Simulation summary

| Crystal | Theory | Remark | Result |
|---|---|---|---|
| vanadium on W's site in free-standing monolayer WSe2 (2H) under 2% biaxial compression | HSE06 | a hybrid suits the metal reservoir poorly; not checked against measurements | formation energy when neutral (from bcc V and bcc W) -0.20 eV |
| W adatom on free-standing monolayer 2H-MoTe₂ | r²SCAN+rVV10 | the same atoms are lower as another defect; not checked against measurements | formation energy when neutral (from bcc W) 6.70 eV |
| S-site Te in free-standing 2H-MoS₂ single layer | rev-vdW-DF2 | not checked against measurements | formation energy when neutral (from solid Te and α-S) 1.12 eV |
| S_W defect in freestanding single-layer 2H-WS₂ at −2% biaxial strain | rev-vdW-DF2 | not checked against measurements | formation energy when neutral (from α-S and bcc W) 6.35 eV; formation energy when neutral (W-rich) 7.58 eV; formation energy when neutral (S-rich) 3.90 eV |
| fluorine ad-atom on a free-standing single sheet of hexagonal BN | r²SCAN+rVV10 | not checked against measurements | formation energy when neutral (from F2 gas) -0.76 eV |
| Y-for-Hf substitution in a freestanding 1T-phase HfS₂ monolayer | rev-vdW-DF2 | depends on the cell's size; a lower bound, as the guest's own compounds aren't counted; not checked against measurements | formation energy when neutral (Hf-rich, with Y from hcp Y) 0.33 eV; formation energy when neutral (S-rich, with Y from hcp Y) -4.38 eV |
| Se-site Pt in free-standing 2H-MoSe₂ single layer | HSE06 | a hybrid suits the metal reservoir poorly; a lower bound, as the guest's own compounds aren't counted; not checked against measurements | formation energy when neutral (Mo-rich, with Pt from fcc Pt) 1.56 eV; formation energy when neutral (Se-rich, with Pt from fcc Pt) 2.71 eV |
| substitutional Sn on the Se site in a freestanding puckered SnSe monolayer | rev-vdW-DF2 | not checked against measurements | formation energy when neutral (from α-Sn and solid Se) 2.17 eV; formation energy when neutral (Sn-rich) 1.49 eV; formation energy when neutral (Se-rich) 2.86 eV |